Calculated properties

According to PBEsol, monoclinic Co3Rh3ScP4 (space group Pm, no. 6) (-3.6% [010] uniaxial strain) has a lattice constant a of 6.750 Å, a lattice constant b of 3.421 Å, a lattice constant c of 6.729 Å, a density of 8.050 g/cm³, a mean distance to the nearest neighbour of 2.285 Å and a shortest distance from Co to its first shell of neighbours of 2.186 Å. At the PBEsol level, NbTi3O8 (space group Immm) (-1% biaxial strain in the (001) plane) shows an energy relative to the unstrained cell of 4.255 meV/atom and a mean in-plane stress, positive in tension of -6.165 GPa. At the HSE06 level, tetragonal erbium niobate (ErNbO4) (space group I-4m2, no. 119) shows a magnetic moment of 0.50 μB per atom. At the PBE+D3(BJ) level, orthorhombic ordered W0.75Mo0.25Se2 (space group Pmm2, no. 25) (remark: doubtful) shows an electron effective mass of 0.75 electron masses. At the HSE06@PBE level, tetragonal Al3PAs2 (space group I-4m2, no. 119) shows a computed smallest direct gap of 2.517 eV. At the PBEsol level, an atomically thin sheet of CrAsSe4 (biaxially strained in plane by -1.5%) shows a density of states within about 0.2 eV of the Fermi level of 0.464 states/eV per atom, a spin polarisation near the Fermi level of 32.74 %, a largest spin moment on one atom of 2.340 μB, an energy relative to the unstrained cell of 5.051 meV/atom and a mean in-plane stress, positive in tension of -1.504 N/m. According to LDA, hexagonal TaSi (space group P63/mmc, no. 194) (at 3 GPa) has a volume of 19.6 Å³ per atom. At the r²SCAN level, tetragonal ScSbO4 (space group I-4, no. 82) shows a formation energy of -2.19 eV per atom. According to PET-OMat-S (machine-learned potential), LiPd2FeO4 (space group C2/m) has a shear modulus (Hill average) of 60.58 GPa and a Young's modulus (Hill average) of 152.5 GPa. At the PBE level, rhombohedral HgPb3Se4 (space group R-3m, no. 166) shows a volume of 28.5 Å³ per atom. At the optB88-vdW level, monoclinic ordered PbS0.375Se0.625 (space group Pm, no. 6) (+0.8% (001) biaxial strain) (remark: doubtful) shows an electron effective mass of 0.14 electron masses. According to r²SCAN, WMoN2 (space group Cc) (-2% biaxial strain in the (001) plane) has a longest distance from N to its first shell of neighbours of 2.234 Å and a strain normal to the (001) plane of 1.445 %.